DFT results

Calculations on Au1 Pt2 Zn1 (P4/mmm) with r2SCAN, from the Fermi surface yield a mean plasma frequency of 7.42 eV.